Calculated properties

When CH3CHC(O)CHC* → CH3CC(O)CHC* + H* on Ru(0001) is calculated with harmonic transition-state theory on r2SCAN+rVV10//rev-vdW-DF2 (remark: the same calculation in rev-vdW-DF2 missed its lab check on barriers), the log10 of the forward rate constant in s⁻¹ at 200 °C is 6.4, the log10 of the forward rate constant in s⁻¹ at 300 °C is 7.7, the log10 of the forward rate constant in s⁻¹ at 400 °C is 8.6 and the log10 kb (s⁻¹ per site, unit coverages) at 300 °C is 7.9.